Computed values

crystal & symmetry & case & method & remark & l = 1 component of the spin population in the atom's PAW sphere [electrons] \\
\hline
α-quartz SiO2 & P3221 & As on Si's site next to Mg on Si's site, charge 0, spin 1/2, about C1 symmetry, nucleus: O with 2 Si at 1.61 to 1.62 Å, 2.62 Å from the atom with the most spin & HSE06 & HSE06, which gave the structure, may spread the hole too far & 0.013 \\
IGZO (InGaZnO4) & P2/m & N in an interstitial position (N_i), Ga and Zn ordered in rows, charge +1, spin 1, about Cs symmetry, nucleus: O with 1 N at 1.24 Å, 1 Ga at 2.11 Å and 1 In at 2.31 Å, 1.24 Å from the atom with the most spin & HSE06 & this charge is never the stable one & 0.440 \\
corundum (aluminum oxide) & - & O-site C (C_O), charge -1, spin 1/2, about C2 symmetry, nucleus: O with 4 Al at 1.86 to 1.94 Å, 2.9 Å from the atom with the most spin, mean of 2 alike & HSE06 & - & 0.011 \\
monoclinic HfO2 & P21/c & As on O's site, charge +2, spin 1/2, on the O site with 3 Hf at a mean 2.08 Å, about C1 symmetry, nucleus: O with 3 Hf at 2.03 to 2.14 Å, 2.67 Å from the atom with the most spin & HSE06 & this charge is never the stable one & 0.031 \\
MgO & Fm-3m & vacancy of Mg, charge +2, spin 2, about D4h symmetry, nucleus: O with 5 Mg at 2.07 to 2.10 Å, 3.0 Å from the atom with the most spin, mean of 2 alike & HSE06 & HSE06, which gave the structure, may spread the hole too far & 0.194 \\
beta-Si3N4 & P63/m & interstitial Si, charge +1, spin 1/2, about S6 symmetry, nucleus: N with 3 Si at 1.73 to 1.74 Å, 3.25 Å from the atom with the most spin, mean of 6 alike & HSE06 & - & 0.008 \\
rutile (titanium dioxide) & - & Ti-site Fe (Fe_Ti), charge +1, spin 3/2, about C2v symmetry, nucleus: O with 1 Fe at 1.85 Å and 2 Ti at 1.98 to 2.07 Å, 1.85 Å from the atom with the most spin, mean of 4 alike & HSE06 & this charge is never the stable one; the ground state is unsure & 0.019 \\